{"compound": "Pb4S2SeTe", "space_group": "C2", "system": "neutral sulfur-on-selenium antisite, 32-atom cell, from the pure elements", "method": "r2SCAN+rVV10", "formation enthalpy [eV]": 0.0}
{"compound": "Cd4HgSeTe4", "space_group": "Cm", "system": "neutral Cd vacancy (next to 1 Se and 3 Te), 30-atom cell, from the pure elements", "method": "HSE", "remark": "doubtful: it includes the strain energy of another functional's geometry", "formation enthalpy [eV]": 3.5}
{"compound": "Br6GeRbSb", "space_group": "P312", "system": "neutral rubidium interstitial, 27-atom cell, from the pure elements", "method": "r²SCAN", "remark": "doubtful: the cell's symmetry or starting geometry may have kept it from a lower structure", "formation enthalpy [eV]": -1.3}
{"compound": "As3Ti4", "space_group": "I-43d", "system": "neutral arsenic vacancy, 28-atom cell, As-rich", "method": "r²SCAN", "formation enthalpy [eV]": 2.9}
{"compound": "GePd3Y4", "space_group": "Pmm2", "system": "neutral palladium vacancy (site 2 of 3), 32-atom cell, from the pure elements", "method": "MACE-MPA-0 (machine-learned potential)", "formation enthalpy [eV]": 2.2}
{"compound": "AgCu2", "space_group": "Fd-3m", "system": "neutral Ag vacancy, 24-atom cell, Ag-rich", "method": "SCAN", "remark": "doubtful: it includes the strain energy of another functional's geometry", "formation enthalpy [eV]": 1.4}
{"compound": "AsLa8Si5", "space_group": "I-4", "system": "neutral silicon vacancy (site 1 of 2), 28-atom cell, from the pure elements", "method": "GGA-PBEsol", "formation enthalpy [eV]": 1.9}
{"compound": "Hf2Au8Zn", "space_group": "C2/m", "system": "neutral Zn interstitial, 33-atom cell, from the pure elements", "method": "MACE-MPA-0 (machine-learned potential)", "formation enthalpy [eV]": 0.0}
{"compound": "AgO6Sr5", "space_group": "C2/m", "system": "neutral strontium interstitial, 36-atom cell, from the pure elements", "method": "r²SCAN", "remark": "doubtful: a label or description may not fit the structure that was computed", "formation enthalpy [eV]": -3.2}
{"compound": "Hf2NPtV", "space_group": "P4/mmm", "system": "neutral hafnium-on-vanadium antisite, 30-atom cell, from the pure elements", "method": "DFT-LDA", "remark": "doubtful: it includes the strain energy of another functional's geometry", "formation enthalpy [eV]": 0.0}
{"compound": "AuS2Sc4Se", "space_group": "P2/m", "system": "neutral selenium-on-sulfur antisite (site 1 of 2), 32-atom cell, from the pure elements", "method": "r²SCAN", "formation enthalpy [eV]": 0.7}
{"compound": "CGaNb3", "space_group": "Cmcm", "system": "neutral niobium vacancy (15-fold site), 30-atom cell, from the pure elements", "method": "HSE", "remark": "doubtful: it includes the strain energy of another functional's geometry", "formation enthalpy [eV]": 4.2}